Formula & Case & Method & Remark & Result \\
\hline
amorphous In-Zn oxide (In:Zn = 1:1) & In atom (bonded to 5 O; 3.08 Å from the defect) at interstitial H (charge -1; as a hydroxyl; nearest metals Zn at 2.4 Å, Zn at 2.5 Å, Zn at 2.8 Å, Zn at 2.8 Å and Zn at 2.8 Å) & r²SCAN & not checked against measurements; a learned potential made the glass; it may ionize in a larger cell; metals trap two of the electrons, and in HSE06 such forms are almost never as stable as charge +1; without the cell's charged background, about 0.2 eV higher per unit of positive charge; with the core hole its sign may differ & initial-state chemical shift of the In 1s binding energy from its mean in the defect-free film -0.02 eV; In 1s binding energy shift in the initial-state approximation, relative to the same atom without the defect 0.01 eV \\
non-crystalline Ga-Zn oxide of metal composition Ga:Zn = 1:5 & O atom (of those within 4 Å) whose 1s level changes most at an O vacancy (charge +2) & r²SCAN ΔSCF & not checked against measurements; a learned potential made the glass; some sites include a lasting rearrangement of the glass & O 1s ΔBE spread (1σ over 29 sites) 0.46 eV \\
HCl-treated amorphous InGaZnO4 (bare before treatment, 7.7 HCl/nm² adsorbed) & surface unit cell of 1.16 nm² & HSE06//r²SCAN+rVV10 & a rebuilt layer, which a real surface needn't reach; one patch of a glass that a learned potential made & modification-induced vacuum level shift, measured against the potential deep inside the slab 0.46 eV \\
non-crystalline Ga-Zn oxide of metal composition Ga:Zn = 5:1 & H atom (neighbours Ga at 1.55 Å (which has 3 O), Zn at 2.06 Å (4 O); nearest O at 2.30 and 2.46 Å) at interstitial H (charge -1; as H on metal; nearest metals Ga at 1.5 Å, Zn at 2.1 Å, Ga at 2.5 Å, Ga at 2.8 Å and Ga at 2.9 Å) & HSE06 on r²SCAN geometries & such values missed their lab check, which had only other elements; a learned potential made the glass; usually not the lowest form at this charge & C_Q (e²qQ/h) of ²H 0.088 MHz; asymmetry η_Q of the quadrupole coupling tensor 0.06 \\
reaction Rh(CH2CHCHCH2)(Cp)* + H* → Rh(CH2CHCHCH2)* + CpH* on Rh(211) precovered with 11.2 H per nm² & 1.78 nm² surface supercell & harmonic transition-state theory on RPBE//rev-vdW-DF2 & the barrier may be too low, as DFT didn't follow the whole path; DFT didn't follow the whole path; may be too fast, as any rise to the separated fragments isn't counted & log10(k_f/s⁻¹) at 200 °C, per site at unit coverages 6.9; log10(k_f/s⁻¹) at 300 °C, per site at unit coverages 8.0; log10(k_f/s⁻¹) at 400 °C, per site at unit coverages 8.8 \\
the second intermediate in the aqueous cleavage of the Si-N bond of Si(OH)-NH at a corner of the cage Si4(NH)6, whose other corners bear H (a cluster model of silicon nitride) by H3PO4 & 3 further explicit waters, etchant at 1 mol/L, associative path; at this point: adduct & B3LYP-D4/C-PCM & - & Si-N bond distance (bond to the leaving group) 1.735 angstrom \\
tetragonal (P42/nmc) Hf0.5Zr0.5O2 with Sc on 3.12% of the cation sites and P on 3.12% of the cation sites & stress-free, one quasi-random Hf15Zr15ScPO64 cell & LDA & the same calculation in r2SCAN+rVV10 missed its lab check & energy above the polar orthorhombic phase (Pca2_1) -31.8 meV per formula unit \\
the aqueous cleavage of the Si-Br bond of Si(SiH3)3-Br (a cluster model of silicon after a halogen's etch) by OH⁻ & 3 further explicit waters, etchant at 1 mol/L, direct path with no adduct & ωB97M-V/SMD//B3LYP-D4 & this method missed its lab check; rough, as its top isn't a saddle & gas-phase electronic contribution to the activation free energy at 25 °C -68.8 kJ/mol; continuum solvation correction ΔΔG_solv to the free-energy barrier at 25 °C 42.2 kJ/mol; ZPE part of the Gibbs barrier (25 °C) 5.6 kJ/mol; thermal enthalpy term in the activation free energy at 25 °C 1.0 kJ/mol; ΔG‡ − ΔH‡ at 25 °C (entropic term, −TΔS‡) 50.7 kJ/mol \\
bare Ru(0001) & C atom (bonded to 3 H and Zn; one of 2 alike) of intact adsorbed ZnMe2, coverage 0.99 per nm² & r²SCAN ΔSCF on r²SCAN+rVV10 geometries & not checked against measurements; at best metastable, as a reacted form is lower & ΔBE(C 1s) + Φ(adsorbate-free surface), relative to C coordinated to 3 H and one Zn in gaseous ZnMe2 -1.29 eV; initial-state part of the C 1s shift (relative to C bonded to 3 H and Zn in gaseous ZnMe2, after adding the adsorbate-free surface's work function) 1.73 eV; final-state (screening) part of the C 1s shift (relative to C bonded to 3 H and Zn in gaseous ZnMe2, after adding the adsorbate-free surface's work function) -3.02 eV \\
C2H2* dissociation to CHC* + H* at the (100) surface of iridium & - & rev-vdW-DF2 & not checked against measurements & energy of reaction with all species adsorbed separately 0.21 eV \\
amorphous InGaZnO_x (In/Ga/Zn molar ratio 1/2/1) & O atom (bonded to 1 In and 2 Ga at 1.81 to 2.13 Å), quenched structure 5, no defects & HSE06 on r²SCAN geometries & such values missed their lab check; a learned potential made the glass & nuclear quadrupole coupling constant C_Q of ¹⁷O 4.42 MHz \\
Si(100)-2×1 fully covered by Br-Si-Si-Br dimers & one impact of a neutral 25 eV Br atom, perpendicular incidence, target point 0.1 Å from the highest Si, line 0.77 Å from Br lying 2.1 Å above the top and 0.10 Å from Si lying at the top, substrate at 0 K & r²SCAN molecular dynamics & not checked against measurements; one trajectory, not a mean & relaxed depth of the remaining Br relative to the host's highest atom, positive below -2.3 angstrom; post-relaxation number of broken bonds between the remaining slab atoms 4; number of new bonds in the slab between the atoms that remain, after relaxing 6 \\
F diffusion into the W(110) surface & 1.8 × 10¹⁴ F atoms/cm², migration from the most favorable site no deeper than 2.15 Å to the most favorable one 2.15–4.3 Å deep & RPBE on rescaled rev-vdW-DF2 geometries & not checked against measurements; not the effective barrier, as the route passes a lower minimum that would trap the atom & E_TS − E_IS without zero-point energy 1.47 eV \\
hydroxylated monoclinic HfO2(-111), with 2.3 terminal OH and 2.3 bridging OH per nm², after adding 3.1 HF per nm² & one impact of a neutral 25 eV Ar atom, normal impact, in-plane distance from the aim point 0.31 Å for Hf (depth 2.1 Å) and 1.68 Å for O (depth 1.6 Å), sample at 0 K, depths referenced to the topmost host atom, negative outward & r²SCAN molecular dynamics & one trajectory, not a mean & increase in potential energy at t = 39.6 fs 4.11 eV; increase in potential energy at t = 48.6 fs 4.77 eV; increase in potential energy at t = 57.6 fs 6.73 eV; increase in potential energy at t = 66.6 fs 8.24 eV; increase in potential energy at t = 75.6 fs 8.19 eV; increase in potential energy at t = 84.6 fs 7.87 eV \\
product complex of the gas-phase abstraction Rh(EtCp)(chd) + F → Rh(cyclo[CH2CHCHCHCHCH])(EtCp) + HF & doublet; chd: 1,3-cyclohexadiene & ωB97M-V//ωB97X-D3(BJ) & not checked against measurements & enthalpy relative to the separated reactants at 298 K -255.3 kJ/mol \\
O dangling bond (backed by one Si) with added F near the interface of SiO2 on Si(001) & 4.0 Å into the a-SiO2 from interface 1 & TASK & one site in one model; shallow levels aren't counted; a lower structure may be missing; the passivant doesn't stay bonded at the defect; the defect moves or rebonds away from this site & charge state of lowest formation energy with E_F at the silicon valence band edge -1 e; stable charge q with the Fermi energy at the bottom of the Si conduction band -2 e \\